hybrid DFT (HSE06) predicts that the lithium-lanthanum pair (Liᵢ–La_Hf) in baddeleyite-type HfO₂ (charge +1, spin 1/2, about C1 symmetry, nucleus: O with 1 Li at 2.02 Å, 2 Hf at 2.03 to 2.11 Å, 1 O at 2.13 Å and 1 La at 2.45 Å, 2.13 Å from the atom with the most spin) has a p-projected spin magnetization within the atom's PAW sphere of 0.317 electrons.
hybrid DFT (HSE06) predicts that La on Al's site next to interstitial Cu in α-Al2O3 in R-3c (charge +3, spin 1, about C1 symmetry, nucleus: O with 4 Al at 1.89 to 2.16 Å and 1 Cu at 1.93 Å, 1.93 Å from the atom with the most spin) has a p-projected spin magnetization within the atom's PAW sphere of 0.126 electrons.
hybrid DFT (HSE06) predicts that the silicon-carbon pair (Si_Al–C_N) in wurtzite AlN in P6₃mc, hexagonal (charge +1, spin 1/2, about Cs symmetry, nucleus: N with 4 Al at 1.88 to 1.91 Å, 3.02 Å from the atom with the most spin, mean of 2 alike) has a p-projected spin magnetization within the atom's PAW sphere of 0.035 electrons.
hybrid DFT (HSE06) predicts that the indium-iron pair (In_Ga–Fe_Ga) in beta-Ga₂O₃ in C2/m, monoclinic (charge 0, spin 5/2, on the Ga site with 6 O at a mean 2.00 Å and the Ga site with 6 O at a mean 2.00 Å, about C1 symmetry, nucleus: O with 2 Ga at 1.83 to 1.94 Å and 1 Fe at 1.95 Å, 1.95 Å from the atom with the most spin) has a p-projected spin magnetization within the atom's PAW sphere of 0.110 electrons.